First-principles data

Task: estimate the PBEsol result for a neutral Cu interstitial defect in monoclinic NbVO5 (niobium vanadium oxide) (Cc, #9) (28-atom cell, from the pure elements).
Answer: formation energy 0.8 eV

Q: What does PET-OMat-S (machine-learned potential) give for a (100) slab of orthorhombic FeNiB2 (iron nickel boride) (Pmn21, #31) (9.2 Å film)?
A: The surface energy is 2.8 J/m2.

Q: What does PBEsol give for monoclinic LaScBr4Cl2 (Pm, #6)?
A: The density is 4.098 g/cm³, the mean distance to the nearest neighbour is 2.780 Å, the lattice constant a is 7.928 Å, the lattice constant b is 3.793 Å, the lattice constant c is 8.476 Å and the β of the conventional cell is 114.1 °.

Task: estimate the PBEsol result for a (0001) film of Pb3Sn (about 11 Å thick, with Ge for the outermost Pb).
Answer: work function 4.5 eV

Q: What does PBE+D3(BJ) give for a sheet of monoclinic WMo3S8 (tungsten molybdenum sulfide) (Pm, #6) (1 layer)?
A: The electron affinity is 4.0 eV.

Task: estimate the LDA (VWN) result for a sheet of tetradymite (Bi2Te2S) (R-3m) (1 layer).
Answer: electron effective mass 0.09 m_e

Q: What does HSE06 give for Sn substituting for Ga (site 3 of 5) in trigonal Ga5AlP6 (gallium aluminum phosphide) (P3m1, #156) (20% Sn)?
A: The calculated gap between filled and empty levels is 0.086 eV and the largest spin moment on one atom is 0.193 μB.

Task: estimate the TPSS result for the (110) surface of ZrSnS4 (Imma) (10.2 Å film) (remark: doubtful: it includes the strain energy of another functional's geometry).
Answer: surface energy 0.3 J/m2